{"formula": "Ru atom at an interstitial site inside a suspended 2H-WSe2 monolayer", "xc": "r2SCAN+rVV10", "remark": "the same atoms are lower as another defect; not checked against measurements", "formation enthalpy of the neutral defect relative to hcp Ru [eV]": 4.79}
{"formula": "P-on-S substitutional defect in unsupported monolayer 2H-WS2 subjected to 2% equibiaxial compression", "xc": "rev-vdW-DF2", "remark": "depends on the cell's size; a carrier spreads over the cell; a lower bound, as the guest's own compounds aren't counted; not checked against measurements", "neutral formation energy, W-rich, with P from black P [eV]": 0.84, "neutral formation energy, S-rich, with P from black P [eV]": 2.06}